r2SCAN run on GeNbTa (Fmmm, no. 69) finished: imaginary part of the interband dielectric function at 0.5 eV = 69, imaginary part of the interband dielectric function at 0.75 eV = 44, imaginary part of the interband dielectric function at 1 eV = 29, imaginary part of the interband dielectric function at 1.25 eV = 24, imaginary part of the interband dielectric function at 1.5 eV = 25, imaginary part of the interband dielectric function at 2 eV = 25
r2SCAN+rVV10 run on LaRhSr (R-3m, no. 166) finished: imaginary part of the interband dielectric function at 3 eV = 10, imaginary part of the interband dielectric function at 5 eV = 4.0
r2SCAN run on Ta3GaC (Cmcm) finished: imaginary part of the interband dielectric function at 0.5 eV = 47, imaginary part of the interband dielectric function at 0.75 eV = 39, imaginary part of the interband dielectric function at 1 eV = 33, imaginary part of the interband dielectric function at 1.25 eV = 29, imaginary part of the interband dielectric function at 1.5 eV = 25, imaginary part of the interband dielectric function at 2 eV = 22
r2SCAN run on Mo3Ta4Ti4 (C2/m, no. 12) finished: imaginary part of the interband dielectric function at 3 eV = 20, imaginary part of the interband dielectric function at 5 eV = 15
r2SCAN run on VNi9Al2 (P4/mmm) finished: imaginary part of the interband dielectric function at 3 eV = 13, imaginary part of the interband dielectric function at 5 eV = 5.9
r2SCAN run on CuPt14W (P4/mmm, no. 123) finished: imaginary part of the interband dielectric function at 3 eV = 13, imaginary part of the interband dielectric function at 5 eV = 5.7
r2SCAN run on LaSiZn (I-4m2, no. 119) finished: imaginary part of the interband dielectric function at 0.5 eV = 42, imaginary part of the interband dielectric function at 0.75 eV = 19, imaginary part of the interband dielectric function at 1 eV = 20, imaginary part of the interband dielectric function at 1.25 eV = 19, imaginary part of the interband dielectric function at 1.5 eV = 17, imaginary part of the interband dielectric function at 2 eV = 18
r2SCAN+rVV10 run on MgSc6Te8 (Fm-3m, no. 225) finished: imaginary part of the interband dielectric function at 0.5 eV = 4.5, imaginary part of the interband dielectric function at 0.75 eV = 6.7, imaginary part of the interband dielectric function at 1 eV = 5.9, imaginary part of the interband dielectric function at 1.25 eV = 3.3, imaginary part of the interband dielectric function at 1.5 eV = 1.8, imaginary part of the interband dielectric function at 2 eV = 2.9